We ran RPBE on MgZnO2 in R-3m (biaxial ε∥ = +1%, (0001) plane) and found that its electron band mass is 0.25 m_0.
We ran DFT-PBEsol on KSn2AsF2 in P-6m2 (under an applied pressure of 2 GPa) and found that its cell volume per atom is 20.8 Å^3/atom.